DFT results

thermal ALD of Mo on Mo(110) using Mo(C$_6$H$_6$)$_2$ and H$_2$, doses: 10 Pa for 2 s then 100 Pa for 10 s, with 5 s purges by a mean-field microkinetic model on rev-vdW-DF2 (worse than guessing on published processes) (remark: this model missed its lab check; the model has no sink for the precursor's carbon, so any that stays limits growth; by-products leave only because the model's crowding weakens their binding; self-limited growth, with solid MoC favoured; growth that counts as self-limited may still rise with the dose) → net areal density of Mo atoms added per cycle at 200 °C 0.84 atoms/nm²
thermally activated (plasma-free) ALD of Mo$_3$Si on Mo$_3$Si(110) with Si termination, half-cycles in the order Mo(PF$_3$)$_6$, SiH$_2$I$_2$, doses: 10 Pa for 2 s then 100 Pa for 10 s, with 5 s purges by a mean-field microkinetic model on r²SCAN+rVV10//rev-vdW-DF2 (worse than guessing on published processes) (remark: this model missed its lab check; no growth of Mo3Si; that may be false, as this functional puts deposition too far uphill) → net areal density of Mo atoms added per cycle at 100 °C 0.00 atoms/nm², net areal density of Si atoms added per cycle at 100 °C 0.00 atoms/nm², net areal density of Mo atoms added per cycle at 200 °C 0.00 atoms/nm², net areal density of Si atoms added per cycle at 200 °C 0.00 atoms/nm², net areal density of Mo atoms added per cycle at 300 °C 0.00 atoms/nm², net areal density of Si atoms added per cycle at 300 °C 0.00 atoms/nm²